At the r2SCAN+rVV10//rev-vdW-DF2 level, the reaction Ru(cod)(CO)3* → Ru(cod)(CO)2* + CO* on Ru(0001) precovered with 7.5 CO per nm² (1.59 nm² cell, cod: 1,5-cyclooctadiene) (remark: the same calculation in rev-vdW-DF2 missed its lab check on clean surfaces' barriers; the clean surface's value is doubtful) shows an energy of the transition state less that on the clean surface, both relative to the gas of 0.58 eV.
At the rev-vdW-DF2 level, MoO₂F₂* → MoOF₂* + O* on Mo(110) precovered with 10.7 Si/nm² (periodic surface cell of 1.12 square nanometres) (remark: this method missed its lab check on clean surfaces' barriers; the barrier may be too high, as the path starts above the reactants' lowest state; the clean surface was searched harder than the layer) shows an energy of the transition state less that on the clean surface, both relative to the gas of 2.78 eV.